GaMn2Cr [#225], +2.4% biaxial strain in the (001) plane | PBEsol+DMFT | maximum PM-phase persistent d-shell moment 4.103 μB | largest unscreened (instantaneous) d-shell local moment 4.239 μB
Mn3Rh [Pm-3m] | PBEsol+DMFT | maximum PM-phase persistent d-shell moment 1.089 μB | largest unscreened (instantaneous) d-shell local moment 2.344 μB | mass enhancement m*/m 2.424
CoLa [#63] | PBEsol+DMFT | maximum PM-phase persistent d-shell moment 0.515 μB | largest unscreened (instantaneous) d-shell local moment 1.509 μB | mass enhancement m*/m 1.930
VIrO4 [Cmmm], on the lattice of RuIrO4 | PBEsol+DMFT | maximum PM-phase persistent d-shell moment 1.920 μB | largest unscreened (instantaneous) d-shell local moment 2.340 μB